Within harmonic transition-state theory on r2SCAN+rVV10//rev-vdW-DF2, the elementary step (CH₃)₂NNH₂(ads) → CH₃N(CH₂)NH₂(ads) + H(ads) on Mo(110) at a toluene precoverage of 1.1 nm⁻² (1.75 nm² of surface per periodic cell) (remark: the same calculation in rev-vdW-DF2 missed its lab check on clean surfaces' barriers; may be too fast, as any rise to the separated fragments isn't counted) is found to have a log10 of the forward rate constant in s⁻¹ at 200 °C of 9.0, a log10 of the forward rate constant in s⁻¹ at 300 °C of 9.7 and a log10 of the forward rate constant in s⁻¹ at 400 °C of 10.1. the reaction IrCp(CO)2* → Ir(cyclo[CCHCHCHCH])(CO)2* + H* on Ir(211) precovered with 5.5 H per nm² (1.82 nm² cell) was studied in harmonic transition-state theory on optB88-vdW//rev-vdW-DF2 (remark: the same calculation in rev-vdW-DF2 missed its lab check on clean surfaces' barriers; an adsorbate's ring lies on the surface, and has nearly left its metal; may be too fast, as any rise to the separated fragments isn't counted), where its log10 of the forward rate constant in s⁻¹ at 200 °C equals 7.7, its log10 of the forward rate constant in s⁻¹ at 300 °C equals 8.9 and its log10 of the forward rate constant in s⁻¹ at 400 °C equals 9.7. Within harmonic transition-state theory on RPBE//rev-vdW-DF2, the transfer of one hydrogen atom from CH₂* to the surface, leaving CH*, on IrAl(110) (Al/Ir-terminated, 5.9 preadsorbed Al(CH₃)/nm²) (1.02 nm² of surface per periodic cell) (remark: the layer rearranges into a higher form than its reference, and a lower one may exist; may be too fast, as any rise to the separated fragments isn't counted) is found to have a log10 of the forward rate constant in s⁻¹ at 200 °C of 4.4, a log10 of the forward rate constant in s⁻¹ at 300 °C of 5.9 and a log10 of the forward rate constant in s⁻¹ at 400 °C of 7.0. the reaction Rh(acac)(cod)* → Rh(acac)* + cod* on Rh(100) (acac: acetylacetonate, cod: 1,5-cyclooctadiene) was studied in harmonic transition-state theory on r2SCAN+rVV10//rev-vdW-DF2 (remark: the same calculation in rev-vdW-DF2 missed its lab check on barriers; only an estimate, as no saddle converged), where its log10 of the forward rate constant in s⁻¹ at 200 °C equals -5.1, its log10 of the forward rate constant in s⁻¹ at 300 °C equals -1.7, its log10 of the forward rate constant in s⁻¹ at 400 °C equals 0.6, its log10 of the backward rate constant in site⁻¹ s⁻¹ at 300 °C and unit coverages equals -3.3 and its log10 of the probability of reaction per surface impingement from the gas at 300 °C equals 0.0. the surface step Al(N(CH₃)₂)3* + CuI* → Al(N(CH₃)₂)3I* + Cu* at θ-CuAl₂ (101), Al/Cu termination was studied in harmonic transition-state theory on RPBE//rev-vdW-DF2 (remark: the path may rise further; only an estimate, as no saddle converged), where its log10 of the forward reaction rate per site in s⁻¹ at unit coverages and 200 °C equals -2.6, its log10 of the forward reaction rate per site in s⁻¹ at unit coverages and 300 °C equals -0.1, its log10 of the forward reaction rate per site in s⁻¹ at unit coverages and 400 °C equals 1.6 and its log10 of the backward rate constant in site⁻¹ s⁻¹ at 300 °C and unit coverages equals 6.9. the reaction Al(C2H5)* + H* → Al* + C2H6* on Al/Cu-terminated η2-CuAl(001) (axes b < c < a) was studied in harmonic transition-state theory on optB88-vdW//rev-vdW-DF2 (remark: the same calculation in rev-vdW-DF2 missed its lab check on barriers; a lower minimum lies just before the saddle), where its log10 of the forward reaction rate per site in s⁻¹ at unit coverages and 200 °C equals -1.9, its log10 of the forward reaction rate per site in s⁻¹ at unit coverages and 300 °C equals 0.6 and its log10 of the forward reaction rate per site in s⁻¹ at unit coverages and 400 °C equals 2.4. Al(CH₃O)(CH₃)* → Al(CH₃O)* + CH₃* on aluminum-terminated D0₂₃-phase ZrAl₃(110) was studied in harmonic transition-state theory on RPBE//rev-vdW-DF2, where its log10 of the forward rate constant in s⁻¹ at 200 °C equals 4.1, its log10 of the forward rate constant in s⁻¹ at 300 °C equals 5.7, its log10 of the forward rate constant in s⁻¹ at 400 °C equals 6.8 and its log10 of the backward rate constant in site⁻¹ s⁻¹ at 300 °C and unit coverages equals 12.4. the reaction Ru(dmpd)2* → Ru(CH3C(CH)CHC(CH2)CH3)(dmpd)* + H* on Ru(10-15) precovered with 11.8 H per nm² (1.69 nm² cell, dmpd: 2,4-dimethylpentadienyl) was studied in harmonic transition-state theory on optB88-vdW//rev-vdW-DF2 (remark: the same calculation in rev-vdW-DF2 missed its lab check on clean surfaces' barriers; an adsorbed state may be short-lived; may be too fast, as any rise to the separated fragments isn't counted), where its log10 of the forward rate constant in s⁻¹ at 200 °C equals 13.0, its log10 of the forward rate constant in s⁻¹ at 300 °C equals 13.0 and its log10 of the forward rate constant in s⁻¹ at 400 °C equals 13.0. Within harmonic transition-state theory on r2SCAN+rVV10//rev-vdW-DF2, the reaction HfCpN* → Hf(Cp)* + N* on Hf/N-terminated HfN(100) (remark: the same calculation in rev-vdW-DF2 missed its lab check on barriers) is found to have a log10 of the forward rate constant in s⁻¹ at 200 °C of -17.6, a log10 of the forward rate constant in s⁻¹ at 300 °C of -12.3, a log10 of the forward rate constant in s⁻¹ at 400 °C of -8.6 and a log10 of the backward rate constant in site⁻¹ s⁻¹ at 300 °C and unit coverages of 8.7. Within harmonic transition-state theory on RPBE//rev-vdW-DF2, the surface decomposition of N,N′-dimethylacetamidinate (Me-amd*) to CH₃NC(CH₃)NCH₂* + H* on Co/Si-terminated CoSi₂(110) (Me-amd: N,N'-dimethylacetamidinate) is found to have a log10 of the forward rate constant in s⁻¹ at 200 °C of 2.5, a log10 of the forward rate constant in s⁻¹ at 300 °C of 4.2, a log10 of the forward rate constant in s⁻¹ at 400 °C of 5.4 and a log10 of the backward rate constant in site⁻¹ s⁻¹ at 300 °C and unit coverages of 3.2. Within harmonic transition-state theory on optB88-vdW//rev-vdW-DF2, the reaction Co(CH3N(CH3)CH2CHN(CH3)CH3)Cl* → CoCl* + CH3N(CH3)CH2CHN(CH3)CH3* on Co(0001) (remark: the same calculation in rev-vdW-DF2 missed its lab check on barriers; an earlier saddle may be higher) is found to have a log10 of the forward rate constant in s⁻¹ at 200 °C of 5.6, a log10 of the forward rate constant in s⁻¹ at 300 °C of 6.9 and a log10 of the forward rate constant in s⁻¹ at 400 °C of 7.9. the surface reaction SiClOCH₃(a) → SiOCH₃(a) + Cl(a) on the Si termination of HfSi(210) (unit cell axes b < c < a) was studied in harmonic transition-state theory on r2SCAN+rVV10//rev-vdW-DF2 (remark: the same calculation in rev-vdW-DF2 missed its lab check on barriers), where its log10 of the forward rate constant in s⁻¹ at 200 °C equals 11.4, its log10 of the forward rate constant in s⁻¹ at 300 °C equals 11.7, its log10 of the forward rate constant in s⁻¹ at 400 °C equals 11.8 and its log10 of the backward rate constant in site⁻¹ s⁻¹ at 300 °C and unit coverages equals 9.6. Within harmonic transition-state theory on optB88-vdW//rev-vdW-DF2, the reaction PH3* → PH2* + H* on Al/Ru-terminated RuAl(110) (remark: the same calculation in rev-vdW-DF2 missed its lab check on barriers; the saddle is mainly another motion than the bond's breaking) is found to have a log10 of the forward rate constant in s⁻¹ at 200 °C of 11.0, a log10 of the forward rate constant in s⁻¹ at 300 °C of 11.1, a log10 of the forward rate constant in s⁻¹ at 400 °C of 11.2, a log10 of the backward rate constant in site⁻¹ s⁻¹ at 300 °C and unit coverages of 3.9 and a log10 of the probability of reaction per surface impingement from the gas at 300 °C of 0.0. Within harmonic transition-state theory on rev-vdW-DF2, the reaction HCHO* → CH2* + O* on Al-terminated NiAl(100) (remark: this method missed its lab check on barriers) is found to have a log10 of the forward rate constant in s⁻¹ at 200 °C of 6.5, a log10 of the forward rate constant in s⁻¹ at 300 °C of 7.8, a log10 of the forward rate constant in s⁻¹ at 400 °C of 8.7, a log10 of the backward rate constant in site⁻¹ s⁻¹ at 300 °C and unit coverages of -4.8 and a log10 of the probability of reaction per surface impingement from the gas at 300 °C of 0.0. Within harmonic transition-state theory on rev-vdW-DF2, the reaction CO* → C* + O* on Ru/Si-terminated CsCl-type RuSi(110) precovered with 14.4 Si per nm² (0.97 nm² cell) (remark: this method missed its lab check on clean surfaces' barriers; an adsorbed state may be short-lived; the surface itself rearranges) is found to have a log10 of the forward rate constant in s⁻¹ at 200 °C of 1.1, a log10 of the forward rate constant in s⁻¹ at 300 °C of 3.1 and a log10 of the forward rate constant in s⁻¹ at 400 °C of 4.5. the reaction Mo((CH3)3CN)2(N(CH3)2)2* → Mo(CH3C(CH2)(CH3)N)((CH3)3CN)(N(CH3)2)2* + H* on Mo/Si-terminated tetragonal MoSi2(110) was studied in harmonic transition-state theory on optB88-vdW//rev-vdW-DF2 (remark: the same calculation in rev-vdW-DF2 missed its lab check on barriers), where its log10 of the forward rate constant in s⁻¹ at 200 °C equals 4.0, its log10 of the forward rate constant in s⁻¹ at 300 °C equals 5.5, its log10 of the forward rate constant in s⁻¹ at 400 °C equals 6.5, its log10 of the backward rate constant in site⁻¹ s⁻¹ at 300 °C and unit coverages equals 4.9 and its log10 of the probability of reaction per surface impingement from the gas at 300 °C equals 0.0. the fragmentation of surface-bound Ni(cyclo[CCHCHCHCH])(NO) into Ni(NO) and cyclo[CCHCHCHCH] adsorbates on aluminum-terminated Ni₂Al₃(10-11) was studied in harmonic transition-state theory on RPBE//rev-vdW-DF2 (remark: the surface itself rearranges; a lower path, on which other bonds change too, may exist; DFT didn't follow the whole path), where its log10 of the forward rate constant in s⁻¹ at 200 °C equals -2.6, its log10 of the forward rate constant in s⁻¹ at 300 °C equals 0.2 and its log10 of the forward rate constant in s⁻¹ at 400 °C equals 2.2. SiH₂Cl₂* dissociation to SiH₂Cl* + Cl* on the (10-12) face of Si-terminated TaSi₂ carrying 3.9 N(CH₃)₂ per nm² (1.53 nm² of surface per periodic cell) was studied in harmonic transition-state theory on RPBE//rev-vdW-DF2 (remark: an adsorbed state may be short-lived; it may split as it lands; the layer rearranges into a higher form than its reference, and a lower one may exist; further bonds break past the saddle; the reactant is unbound in this method, so this means little), where its log10 of the forward rate constant in s⁻¹ at 200 °C equals -6.3, its log10 of the forward rate constant in s⁻¹ at 300 °C equals -3.3 and its log10 of the forward rate constant in s⁻¹ at 400 °C equals -1.2. Within harmonic transition-state theory on r2SCAN+rVV10//rev-vdW-DF2, the reaction Pt(CH2CHCH2)2* → Pt(CH2CHCH2)* + CH2CHCH2* on Si-terminated PtSi(011) (axes b < a < c) precovered with 3.8 CH2CHCH2 per nm² (1.58 nm² of surface per periodic cell) (remark: the same calculation in rev-vdW-DF2 missed its lab check on clean surfaces' barriers; the layer rearranges into a higher form than its reference, and a lower one may exist; no saddle, and the path may rise further; may be too fast, as any rise to the separated fragments isn't counted) is found to have a log10 of the forward rate constant in s⁻¹ at 200 °C of 8.0, a log10 of the forward rate constant in s⁻¹ at 300 °C of 8.9 and a log10 of the forward rate constant in s⁻¹ at 400 °C of 9.6. the reaction HCO* → CH* + O* on Si/Ti-terminated C54-TiSi2(131) (axes a < b < c) was studied in harmonic transition-state theory on rev-vdW-DF2 (remark: this method missed its lab check on barriers), where its log10 of the forward rate constant in s⁻¹ at 200 °C equals 4.1, its log10 of the forward rate constant in s⁻¹ at 300 °C equals 5.7, its log10 of the forward rate constant in s⁻¹ at 400 °C equals 6.8 and its log10 of the backward rate constant in site⁻¹ s⁻¹ at 300 °C and unit coverages equals -7.6. Within harmonic transition-state theory on optB88-vdW//rev-vdW-DF2, the reaction Ta(NH3)Cp(CO)2* → TaCp(CO)2* + NH3* on N-terminated ε-TaN(10-11) (remark: the same calculation in rev-vdW-DF2 missed its lab check on barriers; a bond is so stretched that an adsorbate may be little more than its pieces; a pose with a barely broken bond is lower; further bonds break past the saddle) is found to have a log10 of the forward rate constant in s⁻¹ at 200 °C of 8.2, a log10 of the forward rate constant in s⁻¹ at 300 °C of 9.2 and a log10 of the forward rate constant in s⁻¹ at 400 °C of 9.8. Within harmonic transition-state theory on r2SCAN+rVV10//rev-vdW-DF2, SiH₃SiH₂* → SiH₃* + SiH₂* on Cl-precovered, Si-terminated Mo₃Si(110) (4.4 Cl/nm²) (1.35 nm² of surface per periodic cell) (remark: the same calculation in rev-vdW-DF2 missed its lab check on clean surfaces' barriers; the layer rearranges into a higher form than its reference, and a lower one may exist; an adsorbate has partly split; an adsorbed state may be short-lived) is found to have a log10 of the forward rate constant in s⁻¹ at 200 °C of 9.4, a log10 of the forward rate constant in s⁻¹ at 300 °C of 10.0 and a log10 of the forward rate constant in s⁻¹ at 400 °C of 10.5.